First-principles data

Within r2SCAN+rVV10 with HSE06 band edges, Pnma LaGaO3(110) on P63mc BeO(0001)A is found to have a valence band discontinuity ΔE_v (positive if higher in the film) of 3.56 eV and a conduction band discontinuity ΔE_c (positive if higher in the film) of -0.531 eV.

Pm-3m CuAu3(100) on Fm-3m Cu(111), fit 4 was studied in r2SCAN+rVV10, where its W_sep equals 3.02 J/m2, its closest atomic contact across the interface equals 2.39 Å and its contact potential difference equals -0.00988 eV.

Within r2SCAN+rVV10 with HSE06 band edges, Pb₂O₃ (100) (P2₁/c) on SrTiO₃ (110) (Pm3̄m) is found to have a valence band discontinuity ΔE_v (positive if higher in the film) of 1.13 eV and a conduction band discontinuity ΔE_c (positive if higher in the film) of -0.213 eV.

Within r2SCAN+rVV10, TaC (100) (Fm3̄m) covered by NbN (100) (Fm3̄m), lattice match 2 is found to have a W_sep of 1.59 J/m2, a closest atomic contact across the interface of 2.16 Å and a contact potential difference of -0.726 eV.

Within r2SCAN+rVV10, InSe (0001) (P6̄m2) covered by TaAs₂ (100) (C2/m) is found to have a closest atomic contact across the interface of 2.87 Å and an interface dipole of 0.599 eV.

Within r2SCAN+rVV10, I4/mcm Mo5Si3(101) on Pna21 CdP2(010) (remark: this method failed a lab check: work of separation) is found to have a W_sep of 2.05 J/m2.

Pt (110) (Fm3̄m) on MgTa₂O₆ (101) (P4₂/mnm) was studied in r2SCAN+rVV10 with HSE06 band edges (remark: this method failed a lab check: a barrier's change between two metals on one substrate), where its n-type Schottky barrier equals 1.93 eV and its p-type Schottky barrier equals 2.52 eV.

Within r2SCAN+rVV10, Pm-3m Cu3Au(100) on Fm-3m TbN(100) is found to have a closest atomic contact across the interface of 1.91 Å and an interface dipole of 1.58 eV.